p(2×2) asymmetric-dimer reconstruction of clean Ge(100), surface Ge atom (bonded to 3 Ge, and to N of the adsorbate; 0.4 Å below the adsorbate-free surface's top heavy atom) beside the adsorbed product of the step SiMe3(NMe2) → SiMe3* + NMe2*, surface coverage 0.78 nm⁻² by r2SCAN on r2SCAN+rVV10 geometries (remark: the product may have lower forms) => Bader charge of Ge (ground state) 0.55 e, Bader charge of Ge (with the core hole, counting its charge) 0.29 e